DFT results

In₃SbTe₆ [P2₁/m] was studied in r2SCAN+rVV10, where its average partial charge on indium by Bader partitioning equals 0.84 e, its average partial charge on antimony by Bader partitioning equals 0.55 e and its average partial charge on tellurium by Bader partitioning equals -0.51 e. Within r2SCAN+rVV10, C₄H₁₀Cl₂FeN₂ [C2/c] is found to have an average partial charge on nitrogen by Bader partitioning of -1.13 e, an average partial charge on hydrogen by Bader partitioning of 0.11 e, an average partial charge on iron by Bader partitioning of 1.33 e, an average partial charge on carbon by Bader partitioning of 0.31 e and an average partial charge on chlorine by Bader partitioning of -0.73 e. Sr5O(PO4)3 [P63/m] was studied in r2SCAN, where its average partial charge on strontium by Bader partitioning equals 1.68 e, its average partial charge on phosphorus by Bader partitioning equals 3.86 e and its average partial charge on oxygen by Bader partitioning equals -1.54 e. Within r2SCAN+rVV10, FrPH₂ [Pmmn] is found to have an average partial charge on francium by Bader partitioning of 0.80 e, an average partial charge on phosphorus by Bader partitioning of 0.32 e and an average partial charge on hydrogen by Bader partitioning of -0.56 e. Ba₄Fe₂S₄I₅ [I4/m] was studied in r2SCAN+rVV10, where its average partial charge on barium by Bader partitioning equals 1.52 e, its average partial charge on iron by Bader partitioning equals 0.98 e, its average partial charge on sulfur by Bader partitioning equals -1.07 e and its average partial charge on iodine by Bader partitioning equals -0.75 e. Within r2SCAN, Zr₂Ni₂Ge [C2/c] is found to have an average partial charge on zirconium by Bader partitioning of 1.46 e, an average partial charge on nickel by Bader partitioning of -1.04 e and an average partial charge on germanium by Bader partitioning of -0.84 e. Within r2SCAN+U, Na₂CuVF₇ [Pnma] is found to have an average partial charge on sodium by Bader partitioning of 0.92 e, an average partial charge on copper by Bader partitioning of 1.41 e, an average partial charge on vanadium by Bader partitioning of 2.14 e and an average partial charge on fluorine by Bader partitioning of -0.77 e. Be₃Fe₄Si₃O₁₂Se [P2] was studied in r2SCAN+U, where its average partial charge on beryllium by Bader partitioning equals 1.77 e, its average partial charge on iron by Bader partitioning equals 1.38 e, its average partial charge on silicon by Bader partitioning equals 3.32 e, its average partial charge on oxygen by Bader partitioning equals -1.64 e and its average partial charge on selenium by Bader partitioning equals -1.10 e. Ti2PdBi [P-3m1] was studied in r2SCAN+rVV10, where its average partial charge on titanium by Bader partitioning equals 0.81 e, its average partial charge on palladium by Bader partitioning equals -1.41 e and its average partial charge on bismuth by Bader partitioning equals -0.21 e. Within r2SCAN+U, Mn₂OF₃ [Cmcm] is found to have an average partial charge on manganese by Bader partitioning of 1.80 e, an average partial charge on oxygen by Bader partitioning of -1.19 e and an average partial charge on fluorine by Bader partitioning of -0.80 e. Within r2SCAN+rVV10, SiAs2Te4 [R-3m] is found to have an average partial charge on silicon by Bader partitioning of 0.44 e, an average partial charge on arsenic by Bader partitioning of 0.16 e and an average partial charge on tellurium by Bader partitioning of -0.19 e. AmNi₂GeP [I4mm] was studied in r2SCAN, where its average partial charge on americium by Bader partitioning equals 1.32 e, its average partial charge on nickel by Bader partitioning equals -0.11 e, its average partial charge on germanium by Bader partitioning equals -0.27 e and its average partial charge on phosphorus by Bader partitioning equals -0.82 e. Within r2SCAN, Ti₄PdCu [Cmmm] is found to have an average partial charge on palladium by Bader partitioning of -1.51 e and an average partial charge on copper by Bader partitioning of -0.94 e. Li₃Ra₂TaN₄ [C2/c] was studied in r2SCAN, where its average partial charge on lithium by Bader partitioning equals 0.87 e, its average partial charge on radium by Bader partitioning equals 1.38 e, its average partial charge on tantalum by Bader partitioning equals 2.27 e and its average partial charge on nitrogen by Bader partitioning equals -1.91 e. C₁₅H₁₂AgF₃N₄O₃S [P-1] was studied in r2SCAN+rVV10, where its average partial charge on fluorine by Bader partitioning equals -0.68 e. Within r2SCAN, Pt3AgB [C2/m] is found to have an average partial charge on platinum by Bader partitioning of -0.27 e, an average partial charge on silver by Bader partitioning of 0.29 e and an average partial charge on boron by Bader partitioning of 0.51 e. Within r2SCAN, MgNi₆In₈ [R-3] is found to have an average partial charge on magnesium by Bader partitioning of 1.57 e, an average partial charge on nickel by Bader partitioning of -0.59 e and an average partial charge on indium by Bader partitioning of 0.24 e. Y₆ZnIn₅ [Cmmm] was studied in r2SCAN, where its average partial charge on yttrium by Bader partitioning equals 1.42 e, its average partial charge on zinc by Bader partitioning equals -1.19 e and its average partial charge on indium by Bader partitioning equals -1.46 e. Within r2SCAN, MnFeCo₂Ga₄ [C2/m] is found to have an average partial charge on manganese by Bader partitioning of 0.43 e, an average partial charge on iron by Bader partitioning of 0.18 e, an average partial charge on cobalt by Bader partitioning of -0.22 e and an average partial charge on gallium by Bader partitioning of -0.04 e. Bi₂CuS₄ [Pnma] was studied in r2SCAN+rVV10, where its average partial charge on bismuth by Bader partitioning equals 1.39 e, its average partial charge on copper by Bader partitioning equals 0.59 e and its average partial charge on sulfur by Bader partitioning equals -0.84 e. Within r2SCAN, CsZnBP₂O₈ [P-1] is found to have an average partial charge on cesium by Bader partitioning of 0.93 e, an average partial charge on zinc by Bader partitioning of 1.40 e, an average partial charge on boron by Bader partitioning of 2.46 e, an average partial charge on phosphorus by Bader partitioning of 3.89 e and an average partial charge on oxygen by Bader partitioning of -1.57 e. Within r2SCAN, CsHgRhF₆ [P312] is found to have an average partial charge on cesium by Bader partitioning of 0.96 e, an average partial charge on mercury by Bader partitioning of 1.29 e, an average partial charge on rhodium by Bader partitioning of 1.68 e and an average partial charge on fluorine by Bader partitioning of -0.66 e. rock-salt MnN [Fm-3m] was studied in r2SCAN, where its average partial charge on manganese by Bader partitioning equals 1.54 e and its average partial charge on nitrogen by Bader partitioning equals -1.54 e. Within r2SCAN, Sc₆CSe₃ [P2₁/c] is found to have an average partial charge on scandium by Bader partitioning of 1.33 e, an average partial charge on carbon by Bader partitioning of -2.85 e and an average partial charge on selenium by Bader partitioning of -1.71 e.